Within r2SCAN50, CsRbH2BrCl3 in C2, No. 5 is found to have a formation energy referenced to the I422 phases of CsRbH2Cl4 and CsRbH2Br4 of -6.357 meV atom⁻¹.

CsRbH2Br3Cl in C2, No. 5 was studied in RPA@r2SCAN, where its formation energy referenced to the I422 phases of CsRbH2Cl4 and CsRbH2Br4 equals -3.387 meV atom⁻¹.